Simulation summary

HfTiTe3 (space group P21/m) by r2SCAN+rVV10 => mean Bader charge on hafnium atoms 1.64 e, mean Bader charge on titanium atoms 1.37 e, mean Bader charge on tellurium atoms -1.00 e